Computed values

TlCl2Br (Cm), isolated sheet, layer number N = 1 by HISS+SOC => computed minimum direct energy gap 3.603 eV